DFT results

1. SiO2 (amorphous), reaction Si-O + NH3 → Si-NH2 + H-O of one molecule with one Si-O bond, transition structure for scission of a representative 1.63 Å bond in a 125° Si–O–Si bridge, target Si bound to 4 O, departing O to 2 Si: r2SCAN+rVV10 (remark: a learned potential made the glass) distance from the attacked Si to the leaving O 2.27 Å, distance from the attacked Si to the molecule's N 1.77 Å, distance from the molecule's N to the transferred H 1.80 Å, distance from the leaving O to the transferred H 0.99 Å